Q: What does r2SCAN give for cesium iridium sulfide (CsIrS₂) (No. 166)?
A: The formation energy is -0.48 eV/atom.

Q: What does PBEsol give for SrPdAu₄ intermetallic (No. 187)?
A: The formation energy is -0.48 eV/atom.

Task: estimate the r2SCAN+SOC result for La₃Y₃Zn₃AlGa₂ (No. 44).
Answer: formation energy -0.47 eV/atom

Task: estimate the LDA result for Pb3SnTe4 (C2/m).
Answer: formation energy -0.34 eV/atom

Task: estimate the r2SCAN+rVV10 result for MgPb₄S₄Se (No. 12).
Answer: formation energy -0.88 eV/atom

Q: What does LDA give for TiAs₂O₆H₂ (No. 147) (remark: doubtful: it includes the strain energy of another functional's geometry)?
A: The formation energy is -1.60 eV/atom.

Task: estimate the PBEsol result for Mg₄RhNi intermetallic (No. 97).
Answer: formation energy -0.25 eV/atom

Task: estimate the AM05 result for Rb₂MoI₄Br₂ (No. 139).
Answer: formation energy -0.92 eV/atom

Task: estimate the PBEsol result for silver indium gallium telluride (Ag₃InGa₂Te₆) (No. 5).
Answer: formation energy -0.20 eV/atom

Q: What does r2SCAN+rVV10 give for Pb6GeSn5 (P3m1) (remark: doubtful: it includes the strain energy of another functional's geometry)?
A: The formation energy is 0.21 eV/atom.

Task: estimate the PET-MAD-S 1.6 (machine-learned potential) result for InGeSb (No. 186).
Answer: formation energy 0.10 eV/atom

Q: What does PET-OMat-S (machine-learned potential) give for indium germanide (In₃Ge) (No. 139) (remark: doubtful: it relaxed to a cell whose proportions differ from the given one's by over 8%)?
A: The formation energy is 0.09 eV/atom.

Task: estimate the r2SCAN result for nickel gallium silicide (Ni₃GaSi₂) (No. 191).
Answer: formation energy -0.46 eV/atom

Task: estimate the PBEsol result for molybdenum zirconium tin selenide (MoZrSnSe₆) (No. 146) (remark: doubtful: it includes the strain energy of another functional's geometry).
Answer: formation energy -0.59 eV/atom

Q: What does PBEsol give for MgTl2SeSTe2 (P1)?
A: The formation energy is -0.34 eV/atom.

Q: What does LAK give for scandium indium aluminum nitride (Sc₃In₂Al₂N₇) (No. 166) (remark: doubtful: it includes the strain energy of another functional's geometry)?
A: The formation energy is -1.17 eV/atom.

Task: estimate the r2SCAN result for AlB₄N₄P (No. 160).
Answer: formation energy -0.74 eV/atom

Task: estimate the MACE-MPA-0 (machine-learned potential) result for NaGeH (No. 11).
Answer: formation energy -0.16 eV/atom

Q: What does PBEsol give for TaNb₃AsP₃ (No. 8)?
A: The formation energy is -0.99 eV/atom.

Task: estimate the PET-MAD-S 1.6 (machine-learned potential) result for CdZn₃SeTeS₂ (No. 38).
Answer: formation energy -0.81 eV/atom

Q: What does r2SCAN give for HfSc₂Cu₃Al₆ intermetallic (No. 12)?
A: The formation energy is -0.39 eV/atom.

Q: What does r2SCAN+D4 give for silver sesquioxide (No. 43) (remark: doubtful: it includes the strain energy of another functional's geometry)?
A: The formation energy is -0.08 eV/atom.
Experimentally, it has a formation enthalpy of 33.89 kJ/mol.

Task: estimate the PBEsol result for indium gallium phosphide (InGa₂P₃) (No. 20).
Answer: formation energy -0.33 eV/atom

Task: estimate the PET-OMAD-S (machine-learned potential) result for rubidium lithium calcium selenide (RbLiCaSe₂) (No. 119).
Answer: formation energy -1.41 eV/atom

Q: What does r2SCAN give for strontium palladium oxide (SrPdO₃) (No. 63)?
A: The formation energy is -1.61 eV/atom.

Q: What does HSE06 give for hexagonal ZrP (P63/mmc) (remark: doubtful: it includes the strain energy of another functional's geometry)?
A: The formation energy is -1.57 eV/atom.

Q: What does PBEsol give for barium silver sulfide (BaAg₂S₂) (No. 164)?
A: The formation energy is -0.92 eV/atom.

Task: estimate the r2SCAN result for Cs2TaOBr4Cl (I4mm).
Answer: formation energy -1.98 eV/atom

Q: What does PBEsol give for SrLuCuS3 (Cmcm)?
A: The formation energy is -1.73 eV/atom.

Task: estimate the HSE06 result for NaBaSrO₆I (No. 216).
Answer: formation energy -1.80 eV/atom

Task: estimate the HSE06 result for potassium thallium indium iodide (K₂Tl₃InI₆) (No. 5).
Answer: formation energy -1.06 eV/atom

Q: What does LDA give for Al₃GaP₂Sb₂ (No. 6)?
A: The formation energy is -0.33 eV/atom.